Calculated properties

[PBEsol ΔSCF on r²SCAN+rVV10 geometries] amorphous SiO2 with 4.1 F per nm², surface Si atom (bonded to 4 O; 2.1 Å below the surface's top heavy atom; one of 2 alike) (remark: its lab check passed, but had no case like this; one small patch, and a learned potential made the glass; the surface is metastable, as it has a lower form): core-level Si 2p3/2 binding energy (from the vacuum level, calibrated to one measured line) = 109.39 eV, core-level Si 2p3/2 binding-energy shift (relative to the substrate's own line) = 0.14 eV
[RPBE ΔSCF on r²SCAN+rVV10 geometries] NiSi(010) (clean surface, Pnma indexing, b = shortest axis), surface Si atom (bonded to 4 Ni and Si, and to Mo of the adsorbate; level with the adsorbate-free surface's top heavy atom) beside reacted Mo(CO)6 (split into C5MoO5 (on Ni and Si) and CO (on Ni)), surface concentration Γ = 0.89 nm⁻² (remark: its lab check passed, but had no case like this; the thin slab distorts; the surface is metastable, as it has a lower form; other products may be lower): core-level Si 2p3/2 binding energy (from the Fermi level, calibrated to one measured line) = 99.44 eV, core-level Si 2p3/2 binding-energy shift (relative to the substrate's own line) = -0.23 eV
[HSE06 ΔSCF on r²SCAN+rVV10 geometries] bare Si(100) in the p(2×2) buckled-dimer reconstruction, surface Si atom (bonded to 3 Si, and to Si of the adsorbate; 0.2 Å below the adsorbate-free surface's top heavy atom) beside reacted SiMe3(OH) (split into C3H9Si (on Si) and OH (on Si)), surface concentration Γ = 0.85 nm⁻² (remark: its lab check passed, but had no case like this; other products may be lower): core-level Si 2p3/2 binding energy (from the vacuum level of the adsorbate-free surface, calibrated to one measured line) = 104.20 eV, core-level Si 2p3/2 binding-energy shift (relative to the substrate's own line) = -0.09 eV
[r²SCAN ΔSCF on r²SCAN+rVV10 geometries] (111)-oriented CoSi2 with a bare surface ending in the atomic planes Si, Co, Si, surface Si atom (bonded to 2 Co and Si, and to F and C of the adsorbate; 0.3 Å above the adsorbate-free surface's top heavy atom) beside reacted CF (split into C (on Si) and F (on Si)), surface concentration Γ = 0.91 nm⁻² (remark: its lab check passed, but had no case like this; other products may be lower): core-level Si 2p3/2 binding energy (from the Fermi level, calibrated to one measured line) = 100.04 eV, core-level Si 2p3/2 binding-energy shift (relative to the substrate's own line) = 0.65 eV, initial-state part of the Si 2p3/2 shift (relative to the substrate's own line) = 0.42 eV, final-state (screening) part of the Si 2p3/2 shift (relative to the substrate's own line) = 0.23 eV